We ran r²SCAN+rVV10 on a learned potential's paths on V_Se migration in Se2Ta3 (Aem2) (ion charge: -2, path: the easiest that leads in all three directions) and found that its migration barrier in all three directions is 3.40 eV.
When Mg on Tm's site in TmMoO4F (C2/m) is calculated with r²SCAN with HSE06 band edges (remark: further charges may be stable), the unpaired electrons outside 4f shells (charge 0) is 1 and the unpaired electrons outside 4f shells (charge -1) is 0.00.
When a nearest-neighbor Cl_Se–Mo_W pair in 2H-tungsten(IV) selenide (P63/mmc) is calculated with HSE06, the transition level above valence band (+1/0) is 0.98 eV and the transition level below conduction band (+1/0) is 0.47 eV.
When CaFe3O5(001) surface (Cmcm) (outermost layer CaO, subsurface O, from the bulk band edges) is calculated with HSE06, the ionization energy is 3.48 eV.